- ZnInGaO4 (R3m), Er on Ga's site, ordered model, neutral, 1e20 defects/cm³: PBEsol (partly with r2SCAN force constants) + T-matrix and Boltzmann transport (remark: the same calculation in r2SCAN missed its lab check; the real, disordered material conducts heat much less well) average inverse relaxation time for phonon-defect scattering at 1.5 THz (mass term only) 1.6 ns⁻¹, average inverse relaxation time for phonon-defect scattering at 4 THz (mass term only) 38 ns⁻¹
- 3C-SiC (F-43m), Br on C's site, charge +1, no free-carrier scattering, 1e20 defects/cm³: r2SCAN + T-matrix and Boltzmann transport (remark: this method missed its lab check on dopants that give free carriers) average inverse relaxation time for phonon-defect scattering at 2 THz (mass term only) 0.45 ns⁻¹, average inverse relaxation time for phonon-defect scattering at 3 THz (mass term only) 3.1 ns⁻¹, average inverse relaxation time for phonon-defect scattering at 4 THz (mass term only) 16 ns⁻¹, average inverse relaxation time for phonon-defect scattering at 6 THz (mass term only) 260 ns⁻¹, average inverse relaxation time for phonon-defect scattering at 8 THz (mass term only) 110 ns⁻¹, average inverse relaxation time for phonon-defect scattering at 12 THz (mass term only) 63 ns⁻¹
- rutile SnO2, Mn_Sn center, 1×10^20 uncharged defects per cm³, each with 3 unpaired electrons: r2SCAN + T-matrix and Boltzmann transport (remark: this method missed its lab check; leaves out scattering by the defect's spin or reorientation) average inverse relaxation time for phonon-defect scattering at 1.5 THz (mass term only) 0.22 ns⁻¹, average inverse relaxation time for phonon-defect scattering at 2 THz (mass term only) 0.74 ns⁻¹, average inverse relaxation time for phonon-defect scattering at 3 THz (mass term only) 4.6 ns⁻¹, average inverse relaxation time for phonon-defect scattering at 4 THz (mass term only) 22 ns⁻¹, average inverse relaxation time for phonon-defect scattering at 6 THz (mass term only) 43 ns⁻¹, average inverse relaxation time for phonon-defect scattering at 8 THz (mass term only) 36 ns⁻¹
- wurtzite ZnO (No. 186), Sb_Zn center, net charge +2, 1 unpaired e⁻, 1E20 defects/cc, free-carrier scattering omitted: PBEsol (partly with r2SCAN force constants) + T-matrix and Boltzmann transport (remark: the same calculation in r2SCAN missed its lab check on dopants that give free carriers; leaves out scattering by the defect's spin or reorientation; the longest shear waves are probably too slow) average inverse relaxation time for phonon-defect scattering at 0.5 THz (mass term only) 0.0098 ns⁻¹, average inverse relaxation time for phonon-defect scattering at 1 THz (mass term only) 0.17 ns⁻¹
- rock-salt MgO, Ti_Mg center, net charge +1, 1 unpaired e⁻, 1E20 defects/cc, free-carrier scattering omitted: PBEsol (partly with r2SCAN force constants) + T-matrix and Boltzmann transport (remark: the same calculation in r2SCAN missed its lab check on dopants that give free carriers; leaves out scattering by the defect's spin or reorientation; sensitive to a small gap between the defect's levels) average inverse relaxation time for phonon-defect scattering at 2 THz (mass term only) 0.11 ns⁻¹, average inverse relaxation time for phonon-defect scattering at 3 THz (mass term only) 0.68 ns⁻¹, average inverse relaxation time for phonon-defect scattering at 4 THz (mass term only) 3.2 ns⁻¹, average inverse relaxation time for phonon-defect scattering at 6 THz (mass term only) 61 ns⁻¹, average inverse relaxation time for phonon-defect scattering at 8 THz (mass term only) 40 ns⁻¹, average inverse relaxation time for phonon-defect scattering at 12 THz (mass term only) 15 ns⁻¹
- diamond cubic Si (No. 227), Cl_Si center, net charge +2, 1 unpaired e⁻, 1E20 defects/cc, free-carrier scattering omitted: r2SCAN + T-matrix and Boltzmann transport (remark: this method missed its lab check on dopants that give free carriers; leaves out scattering by the defect's spin or reorientation; rough, as an atom is too loosely held to be harmonic; its structure depends on the supercell's size) average inverse relaxation time for phonon-defect scattering at 1 THz (mass term only) 0.0018 ns⁻¹, average inverse relaxation time for phonon-defect scattering at 1.5 THz (mass term only) 0.010 ns⁻¹, average inverse relaxation time for phonon-defect scattering at 2 THz (mass term only) 0.036 ns⁻¹, average inverse relaxation time for phonon-defect scattering at 3 THz (mass term only) 0.33 ns⁻¹, average inverse relaxation time for phonon-defect scattering at 4 THz (mass term only) 2.4 ns⁻¹, average inverse relaxation time for phonon-defect scattering at 6 THz (mass term only) 3.1 ns⁻¹
- zinc-blende GeSi (F-43m), Fe on Si's site, ordered model, charge -2, 4 unpaired electrons, no free-carrier scattering, 1e20 defects/cm³: PBEsol (partly with r2SCAN force constants) + T-matrix and Boltzmann transport (remark: the same calculation in r2SCAN missed its lab check on dopants that give free carriers; leaves out scattering by the defect's spin or reorientation; the real, disordered material conducts heat much less well; sensitive to a small gap between the defect's levels) average inverse relaxation time for phonon-defect scattering at 0.5 THz (mass term only) 0.0018 ns⁻¹, average inverse relaxation time for phonon-defect scattering at 1 THz (mass term only) 0.032 ns⁻¹, average inverse relaxation time for phonon-defect scattering at 1.5 THz (mass term only) 0.22 ns⁻¹, average inverse relaxation time for phonon-defect scattering at 2 THz (mass term only) 1.5 ns⁻¹, average inverse relaxation time for phonon-defect scattering at 3 THz (mass term only) 8.6 ns⁻¹, average inverse relaxation time for phonon-defect scattering at 4 THz (mass term only) 5.2 ns⁻¹
- zinc-blende ZnSe (No. 216), C_Zn center, with 1 × 10²⁰ cm⁻³ of charge-neutral defects: PBEsol (partly with r2SCAN force constants) + T-matrix and Boltzmann transport (remark: the same calculation in r2SCAN missed its lab check; from a small supercell, whose images affect the defect strongly) average inverse relaxation time for phonon-defect scattering at 0.5 THz (mass term only) 0.013 ns⁻¹, average inverse relaxation time for phonon-defect scattering at 1 THz (mass term only) 0.25 ns⁻¹, average inverse relaxation time for phonon-defect scattering at 1.5 THz (mass term only) 2.0 ns⁻¹, average inverse relaxation time for phonon-defect scattering at 2 THz (mass term only) 13 ns⁻¹, average inverse relaxation time for phonon-defect scattering at 3 THz (mass term only) 41 ns⁻¹